Simulation summary

With r²SCAN, we obtain for Sr2CaIn2As4 (space group C2/m) a theoretical Eg^dir of 0.631 eV.